{"compound": "copper", "space_group": "Fm-3m", "system": "Ag_Cu + N_i defect complex, 108-site supercell, 3.06 Å apart, sharing 3 host neighbours, N beside 6 Cu", "method": "DFT (r2SCAN)", "remark": "not checked against measurements", "E_b (positive if bound) [eV]": 0.099}